Computed values

Cd2Hg2ZnSe5 (cadmium mercury zinc selenide) (space group R3m), -1.2% (10-10) biaxial strain
functional: HSE06
computed smallest direct gap: 0.589 eV
energy relative to the unstrained cell: 1.988 meV/atom
mean in-plane stress, positive in tension: -0.948 GPa

cotunnite-type CaH2
functional: WC
computed smallest direct gap: 3.593 eV

B3N2P (space group I-4m2), external pressure of 5 GPa
functional: PBEsol
computed smallest direct gap: 1.424 eV

MgInBr2Cl (space group P4/mmm), +1% uniaxial strain along [110]
functional: revM11
computed smallest direct gap: 8.309 eV